Compound	Space group	Case	Theory	Remark	Result
gaseous W(NO)⁺	-	quintet, cation of: nitrosyltungsten	PBE0-D3(BJ)//ωB97X-D3(BJ)	the triplet is spin-contaminated, so the true gap may differ much; a ground state's spin is unsure	electronic energy of the S = 1 state relative to the S = 2 state 0.17 eV
SiH2CH3(ads) on TiSi2(021) (C49 structure, Si termination, a < c < b)	-	-	rev-vdW-DF2	-	nearest-neighbour distance from adsorbate Si to surface Si 2.31 Å; shortest interfacial Si–Ti bond, adsorbate Si to surface Ti 2.91 Å; shortest interfacial H–Ti bond, adsorbate H to surface Ti 1.97 Å; d_C–H of the adsorbed species 1.10 Å; d_C–Si of the adsorbed species 1.87 Å; maximum Si-H bond length within the adsorbate 1.56 Å
amorphous Ga2O3	-	Ga atom (neighbours O at 1.82, 1.83 and 1.93 Å; nearest metal Ga at 2.90 Å; 2.63 Å from the defect) with the most spin in its sphere at interstitial H (charge 0; as a hydroxyl; nearest metals Ga at 2.4 Å, Ga at 2.6 Å, Ga at 2.6 Å, Ga at 3.2 Å and Ga at 3.2 Å)	r2SCAN meta-GGA	a learned potential made the glass; this form is never the stable one in HSE06	local s spin magnetization inside the PAW sphere 0.121 electrons; p contribution to the atom's net spin in its projector augmented-wave (PAW) sphere 0.108 electrons; nd↑ − nd↓ in the atom's PAW sphere 0.009 electrons
Al(CH3)3(a) + MoF6(a) → Al(CH3)3F(a) + MoF5(a) on a Mo(110) surface	-	-	harmonic transition-state theory on RPBE//rev-vdW-DF2	only an estimate, as no saddle converged	log10(k_rev/s⁻¹) at 300 °C, per site at unit coverages -1.0
low quartz (silica)	-	P_Si–Mg_Si complex, charge 0, spin 1/2, about C1 symmetry, nucleus: O with 1 Si at 1.58 Å and 1 Mg at 1.86 Å, 2.81 Å from the atom with the most spin	HSE06 hybrid DFT	HSE06, which gave the structure, may spread the hole too far	l = 1 component of the spin population in the atom's PAW sphere 0.118 electrons
Al(CH2CHCH2)Cl2 on the mixed aluminum/iridium-terminated IrAl (110) surface	-	-	r²SCAN+rVV10//rev-vdW-DF2	the same calculation in rev-vdW-DF2 missed its lab check on binding energies	ΔG of adsorption at 200 °C and a pressure of 10 Pa, harmonic adsorbate model -1.76 eV; ΔG of adsorption at 300 °C and a pressure of 10 Pa, harmonic adsorbate model -1.45 eV; ΔG of adsorption at 400 °C and a pressure of 10 Pa, harmonic adsorbate model -1.14 eV
gaseous LuI	-	name: lutetium monoiodide	r²SCAN-D4//ωB97X-D3(BJ)	not checked against measurements; includes a large, rough spin-orbit shift; probably a little low, as the bonds to iodine come out too short	vertical electron affinity 0.62 eV
polar orthorhombic HfO2 (space group Pca2_1) with 3.12% of the cations replaced by Y and 1.56% of the anions replaced by F	-	stress-free, one Hf31YO63F SQS, homogeneous ferroelectric reversal along the tetragonal-mediated path	r2SCAN meta-GGA	the same calculation in r2SCAN+rVV10 missed its lab check; real films switch at far lower fields	intrinsic coercive field from max. dE/dP along the path, forward switching 18.6 MV/cm; ideal coercive field from the steepest point of the switching energy profile, backward 18.1 MV/cm
wz-Al0.75Sc0.25N:Zn,Hf with 8.33% Zn and 8.33% Hf as percentages of all cation sites	-	unstressed, disorder represented by a single Al28Sc12Hf4Zn4N48 quasirandom cell	HSE06 hybrid DFT	-	longitudinal sound velocity v33^D 7.73 km/s
hexagonal Ti5Si3 (pentatitanium trisilicide)	P63/mcm, no. 193	Sn_Ti, energetically preferred site among the inequivalent ones	r2SCAN meta-GGA	not checked against measurements	E_sol(Sn), μ_Sn = E_bulk(Sn), μ_Ti = E_bulk(Ti) 2.18 eV
the gas-phase reaction Ir(Me-amd)(chd) + NH3 → Ir(NH2)(chd) + HMe-amd	-	Me-amd: N,N'-dimethylacetamidinato, chd: 1,3-cyclohexadiene	transition-state theory on ωB97M-V//PBE0-D3(BJ)	not checked against measurements; the saddle lies below the separated products; the reactants first form a complex; the barrier from the reactants' complex may be much higher	log10 of the rate per molecule in s⁻¹ at a co-reactant partial pressure of 100 Pa and 200 °C -0.8; log10 of the rate per molecule in s⁻¹ at a co-reactant partial pressure of 100 Pa and 300 °C 0.9; log10 of the rate per molecule in s⁻¹ at a co-reactant partial pressure of 100 Pa and 400 °C 2.1
baddeleyite-type hafnium oxide	-	Mo_i, q = +3, S = 1/2, approximately C1 symmetry	HSE06 hybrid DFT	-	combined contribution of all hafnium atoms to the net spin magnetisation 0.05 electrons; combined contribution of all molybdenum atoms to the net spin magnetisation 0.71 electrons; combined contribution of all oxygen atoms to the net spin magnetisation 0.24 electrons
the gas-phase reaction SBr2 → SBr + Br	-	-	a collision-limit estimate on r²SCAN-D4//PBE0-D3(BJ)	not checked against measurements	maximum possible log10 k∞ at 200 °C, k∞ in s⁻¹ -6.7; maximum possible log10 k∞ at 300 °C, k∞ in s⁻¹ -2.8; maximum possible log10 k∞ at 400 °C, k∞ in s⁻¹ 0.0
wurtzite GaN doped with 8.33% B on the cation sites	-	single-domain, fully relaxed Ga44B4N48 supercell, one special quasi-random structure	HSE06 hybrid DFT	the same calculation in r2SCAN+rVV10 missed its lab check	piezoelectric charge coefficient (d33) 2.0 pm/V; piezoelectric charge coefficient (d31) -1.1 pm/V; piezoelectric charge coefficient (d15) -2.3 pm/V; d33,f (clamped film, along c) 1.47 pm/V
isolated neutral F–Hf atom pair	-	pair energy minus the sum of the isolated-atom energies, lowest state found	scalar-relativistic MP2	not checked against measurements	pair potential V(r) at r = 0.5 Å 935.8 eV; pair potential V(r) at r = 0.6 Å 506.8 eV; pair potential V(r) at r = 0.7 Å 279.5 eV
interstitial Ca atom in organosilicate glass (SiCOH) with one methyl per three Si atoms	-	average of the lowest-energy sites of the cells	HSE06 on r²SCAN geometries	not checked against measurements; the glass is a bond-switching model	charge-state transition level (2+/0) referenced to the VBM 4.35 eV